First-principles data

| Crystal | Space group | Case | Theory | Density of states within about 0.2 eV of the Fermi level [states/eV per atom] | Energy relative to the unstrained cell [meV/atom] | Uniaxial stress, positive in tension [GPa] |
|---|---|---|---|---|---|---|
| tetragonal Bi2O2Te | #139 | +3% [001] uniaxial strain | DFT (r2SCAN) | 0.054 | 4.938 | 2.538 |